Calculated properties

* orthorhombic MnGaSi (Fdd2, orthorhombic), NM calculation: r²SCAN atomic volume 12 A^3/atom
* BaLu2S4 (Pnma): r²SCAN net magnetization 0.0 μ_B/atom